## Mo2S3Se, nanosheet
MS2 results
theoretical electronic band gap: 1.73 eV

## NbCo2Mo (space group P4mm, no. 99), on the lattice of NbW2Mo
PBEsol results
theoretical electronic band gap: 0.00 eV

## Mn2FePt (space group P4/mmm)
PBE+rVV10L results
theoretical electronic band gap: 0.00 eV

## tetragonal BaFe2As2 (space group I4/mmm, no. 139), +1.6% uniaxial strain along [001]
PBE results
theoretical electronic band gap: 0.00 eV
observed: unstrained BaFe2As2 (phase not stated): band gap = 0 eV (a metal, no gap)

## Zn2SSe (space group P-4m2, no. 115), -1% biaxial strain in the (001) plane
r2SCAN+rVV10 results
theoretical electronic band gap: 1.98 eV

## WMoS4, nanosheet, +2% uniaxial strain in its plane, at right angles to a shortest lattice vector
GFN1-xTB (tight binding) results
theoretical electronic band gap: 1.52 eV

## HfTiMo2CN3 (space group P3m1, no. 156), +3.6% uniaxial strain along [1-100]
revTPSS results
theoretical electronic band gap: 0.00 eV

## ScIn2YN4 (space group P3m1, no. 156)
r2SCAN results
theoretical electronic band gap: 1.16 eV